DFT results

r2SCAN+D3(BJ) predicts that a free-standing 2D crystal of Ga2 S2 Te1 (R-3m, rhombohedral) (1L nanosheet) has a workfunction of 5.41 eV.
HSE03 predicts that the (110) surface of Sc4PdAg3 (P4/mmm) (4.7 Å film) has a workfunction of 3.50 eV.
LDA predicts that the (010) surface of Hf1 In2 (Cmmm, orthorhombic) (20.2 Å thick film) has a workfunction of 4.20 eV.
r2SCAN predicts that the (110) surface of Ti2Mo2Rh (I4/mmm) (8.8 Å film) has a workfunction of 4.41 eV.
AM05 predicts that the (001) surface of Ca8 In2 Pt1 (C2/m, monoclinic) (20.2 Å thick film) has a workfunction of 1.88 eV.
r2SCAN predicts that the (100) surface of Co2 Ru1 Ta1 (I4/mmm, tetragonal) (9.2 Å thick film) has a workfunction of 4.49 eV.
PBEsol gives the (110) surface of Ca1 Cu3 La2 (P4/mmm, tetragonal) (10.0 Å thick film) a workfunction of 2.78 eV.
PBEsol+D3(BJ) gives the (11-20) surface of Al1 Ba3 N3 (P63/m, hexagonal) (8.0 Å thick film) a workfunction of 1.54 eV.
r2SCAN gives the (110) surface of Ga1 Pd1 Ru1 Zn1 (F-43m, cubic) (6.4 Å thick film) a workfunction of 4.79 eV.
HISS gives the (10-10) surface of Ni2 W1 (P6/mmm, hexagonal) (3.5 Å thick film) (remark: doubtful) a workfunction of 4.72 eV.
optB86b-vdW gives the (100) surface of Ge1 Y1 (Pnma, orthorhombic) (15.8 Å thick film) a workfunction of 2.79 eV.
LDA gives Bi at the Se position (Bi_Se) (site 2 of 3) in a sheet of I2 Pd1 Se6 (site fraction 1/24) (remark: doubtful: a missing or small moment may come from starting with too little spin, or none) a workfunction of 4.89 eV.
r2SCAN predicts that the (100) surface of PtCu3 (I4/mmm) (7.4 Å film) has a workfunction of 4.91 eV.
LDA gives the (100) surface of V8Mo (I4/mmm) (17.9 Å film) a workfunction of 4.03 eV.
HSE06 gives the (10-10) surface of Sn2GeSi (P-3m1) (14.6 Å film, hydrogen-capped) a workfunction of 4.14 eV.
EV93 gives the (101) surface of Al2 Ba1 Ge2 (I4/mmm, tetragonal) (16.1 Å thick film) a workfunction of 3.63 eV.